- GaN, pair made of a Sc substitutional on Ga and the Ga vacancy, charge -1, spin 1, about Cs symmetry, nucleus: Ga with 4 N at 1.88 to 1.97 Å, 3.85 Å from the atom with the most spin: r2SCAN on HSE06 geometries ⁶⁹Ga quadrupole coupling constant -23.2 MHz, Voronoi atomic spin population ρ -0.002 electrons
- β-Ga2O3, pair made of a Be substitutional on Ga and a F substitutional on O, charge +1, spin 1/2, on the Ga site with 4 O at a mean 1.84 Å and the O site with 3 Ga at a mean 1.91 Å, about C1 symmetry, nucleus: Ga with 4 O at 1.82 to 1.87 Å, 3.38 Å from the atom with the most spin: DD-PBE0 on HSE06 geometries ⁶⁹Ga quadrupole coupling constant 21.0 MHz, Voronoi atomic spin population ρ -0.002 electrons